Calculated properties

amorphous SiO2 with 4.1 OH per nm², bis(ethylcyclopentadienyl)ruthenium adsorbed on a full inhibitor layer of HCOOH (bound by HCOOH + OH* → CHO2* + H2O; 4.1 per nm²), 1.45 nm² cell
functional: transition-state theory on rev-vdW-DF2//r²SCAN+rVV10
remark: not checked against measurements; one patch of a glass that a learned potential made; the slab has a lower form; with estimated vibrations
Arrhenius activation energy for molecular desorption (250 °C): 0.61 eV
log10 of the rate coefficient for molecular desorption in s⁻¹ at 150 °C: 10.9
log10 of the rate coefficient for molecular desorption in s⁻¹ at 250 °C: 12.4

2H-MoS2 (space group P63/mmc), O on S's site next to a vacancy of S, 2H polytype, at the measured lattice, charge 0, atom: Mo with 1 O at 2.04 Å and 4 S at 2.39 to 2.40 Å, 2.0 Å from the defect
functional: r²SCAN ΔSCF
remark: such values missed their lab check, which had only other elements
Mo 3d core-electron binding energy shift (ΔCEBE) relative to the pristine lattice: 0.08 eV
Mo 3d BE shift due to initial-state effects, relative to the perfect lattice: 0.17 eV
ΔE_B(Mo 3d) due to final-state effects (vs. the pristine host): -0.09 eV

P substituting for Al at the coincidence interface of RuAl(110) with Ti-terminated TiN(111), substituting on the most compressed Al site, one solute atom per 1.64 nm², matched at 13:21 surface cells, rotated by 11.3°, TiN strained by 1.7% and -1.2%
functional: DFT-r2SCAN
remark: not checked against measurements; an idealized interface, with no sites tried inside the TiN
segregation energy from substitutional solution in the RuAl bulk (negative when the solute is bound): 0.40 eV

otherwise H-passivated Si(001)-2×1 surface, reaction Ge2H6(g) → GeH3* + GeH3* (dissociative adsorption; GeH3 goes to the Si atom and GeH3 to the P atom) at the two atoms of one dimer (bare Si and bare P), 2.36 nm² cell
functional: transition-state theory on rev-vdW-DF2//r²SCAN+rVV10
remark: r2SCAN+rVV10 missed its lab check on barriers
log rate (base 10, s⁻¹ per free site) with the gas at 1 Torr as the initial state, at 400 °C: 0.7
log rate (base 10, s⁻¹ per free site) with the gas at 1 Torr as the initial state, at 600 °C: 1.1
log rate (base 10, s⁻¹ per free site) with the gas at 1 Torr as the initial state, at 800 °C: 1.4
log rate (base 10, s⁻¹ per free site) with the gas at 1 Torr as the initial state, at 1000 °C: 1.6
base-10 logarithm of the rate constant (s⁻¹) at 400 °C, with the adsorbed state as the initial state: 8.8
base-10 logarithm of the rate constant (s⁻¹) at 600 °C, with the adsorbed state as the initial state: 9.7

bare GaAs (110) substrate, surface As atom (bonded to 3 Ga, and to In of the adsorbate; 0.2 Å below the adsorbate-free surface's top heavy atom) beside reacted InMe3 (split into C2H6In (on As) and CH3 (on Ga)), coverage 0.74 per nm²
functional: r²SCAN ΔSCF on r²SCAN+rVV10 geometries
remark: its lab check passed, but had no case like this; its calibration, in a metal, may not carry over; other products may be lower
E_B(As 3d5/2) (adsorbate-free surface E_vac = 0, calibrated to one experimental line): 45.78 eV

gas-phase reaction PH2(tBu) + H2O → PH2(OH) + isobutane
functional: r²SCAN-D4//PBE0-D3(BJ)
remark: not checked against measurements
ΔH_rxn at 298 K: -7.4 kJ mol⁻¹

Al interstitial in a-Si4O5N2, charge +3, Fermi level at mid-gap, mean over cells' lowest sites
functional: DFT-r2SCAN
remark: not checked against measurements; a learned potential made the glass
solution energy referenced to bulk Al: 4.51 eV
solution energy referenced to the isolated Al atom: 0.92 eV

8-formula-unit BaTiO3 perovskite supercell with 7 Ca substituted for Ba, one quasi-random cell, stress-free, space group Pm
functional: r²SCAN+rVV10
remark: not checked against measurements
normalised weight w_O at the valence band edge: 0.98
Ti weight at the conduction band minimum (CBM): 0.91
O weight at the conduction band minimum (CBM): 0.06